{"formula": "orthorhombic BeRbCl3", "sg": "Cmc2_1, orthorhombic", "case": "(010) facet, 13.7 Å thick", "xc": "DFT-PBEsol", "computed minimum direct band gap [eV]": 5.197}
{"formula": "rhombohedral SnCdPb3S5", "sg": "R3m, rhombohedral", "xc": "DFT-HSE06", "computed minimum direct band gap [eV]": 0.796}